When Ba4MnNi3As4N2 [P1, triclinic] is calculated with PBEsol, the formation enthalpy is -0.76 eV atom⁻¹.